Computed values

According to r2SCAN+rVV10, an unsupported ultrathin film of rutile-phase GeO2 (P42/mnm) consisting of 6 cation planes parallel to (101) (2×1 surface cell, 46 Å², top and bottom faces each with 2 substitutions of 2 F for one O) (remark: not checked against measurements) has a mean cation–fluorine bond length for 1-fold coordinated surface fluorine of 1.71 Å, an average net Bader charge of F with 1 cation neighbor at the surface of -0.68 e, a mean surface M–(μ_2-F) bond distance of 1.92 Å, an average Bader charge of surface F_2c of -0.74 e, a mean surface M–(μ_2-O) bond distance of 1.78 Å and an average Bader charge of surface O_2c of -1.19 e.